a vacancy of Se beside a vacancy of Se across the layer in free-standing monolayer 2H-MoSe2 by HSE (remark: not checked against measurements) => binding energy (neutral defects, energy cost of separating the pair) 0.34 eV
Sn_Mo–V_S complex in free-standing monolayer 2H-MoS₂ by r2SCAN+rVV10 (remark: not checked against measurements) => binding energy (neutral defects, energy cost of separating the pair) 1.16 eV
W on Se's site beside a vacancy of Se across the layer in free-standing monolayer 2H-WSe2 by rev-vdW-DF2 (remark: not checked against measurements) => binding energy (neutral defects, energy cost of separating the pair) 0.86 eV
C on S's site beside a vacancy of S in the same plane in free-standing monolayer 2H-WS2 by r2SCAN+rVV10 (remark: not checked against measurements) => binding energy (neutral defects, energy cost of separating the pair) -0.05 eV
Re₂Al [I4/mmm], substitutional Re on the Al sublattice paired with a single Al vacancy by GGA-PBEsol (remark: not checked against measurements) => binding energy (Al vacancy and Re on Al's site, energy cost of separating the pair) 0.25 eV
PdAl [P2₁3], substitutional Al on the Pd sublattice paired with a single Pd vacancy by RPBE (remark: not checked against measurements) => binding energy (Pd vacancy and Al on Pd's site, energy cost of separating the pair) 0.08 eV
a vacancy of S beside a vacancy of S across the layer in free-standing monolayer SnS (puckered) by r2SCAN+rVV10 (remark: not checked against measurements) => binding energy (neutral defects, energy cost of separating the pair) 0.42 eV
Ag on Pd's site beside a vacancy of Se in free-standing monolayer PdSe2 (pentagonal) by r2SCAN+rVV10 (remark: not checked against measurements) => binding energy (neutral defects, energy cost of separating the pair) 0.63 eV
RhSi [P2₁3], substitutional Si on the Rh sublattice paired with a single Rh vacancy by r²SCAN (remark: not checked against measurements) => binding energy (Rh vacancy and Si on Rh's site, energy cost of separating the pair) -0.07 eV
V_S+V_S pair on neighbouring sites spanning the layer of free-standing 1T-PtS₂ monolayer by HSE (remark: not checked against measurements) => binding energy (neutral defects, energy cost of separating the pair) -0.44 eV
h-BN (monolayer, freestanding) with Sn_B and an adjacent H adatom by rev-vdW-DF2 (remark: depends on the cell's size; not checked against measurements) => binding energy (neutral defects, energy cost of separating the pair) 4.11 eV